Computed values

[PBEsol] HfVS4, sheet, +0.8% uniaxial strain in its plane, at right angles to a shortest lattice vector: net magnetic moment = 0.17 μB per atom
[PBE] SiGe in Amm2, -1.2% equibiaxial strain in (100): volume = 21.7 Å³ per atom